Simulation summary

Within HSE06, Ru on Pb's site in galena (PbS) (space group Fm-3m) is found to have a nearest-neighbour Ru–S distance, charge state +1 of 2.45 Å, a Ru dopant offset from the lattice site at q = +1 of 0.03 Å, a nearest-neighbour Ru–S distance, charge state 0 of 2.46 Å and a Ru dopant offset from the lattice site at q = 0 of 0.03 Å.